PbO2 (P42/mnm): calculated and measured properties

Density
- calculated, DFT-PBEsol: 8.46 g/cm³
- lab: 9.37 g/cm³ (tetragonal)
- lab: 9.375 g/cm³ (β, single crystal)
- lab: 9.3 g/cm³ (specific gravity)

Band gap
- calculated, PW91: 1.09 eV
- calculated, DFT-PBEsol: 1.14 eV
- calculated, rSCAN: 1.72 eV
- lab: 1.7 eV (optical gap, β)